Computed values

1. GaAlBaSe4 in Ama2, No. 40, +1.5% uniaxial strain along [001]: DFT-PBEsol lowest zone-centre optic mode frequency (negative when imaginary) 33.77 cm-1, mean clamped-ion dielectric constant 5.871, direction-averaged n(0) 2.423